1. TaW2S2Se4 [P3m1], at 4 GPa: rVV10 mean atomic volume 20.0 Å^3/atom
2. Pt5SSe4Te5 [P3m1], -0.5% biaxial strain in the (0001) plane: rev-vdW-DF2 mean atomic volume 22.2 Å^3/atom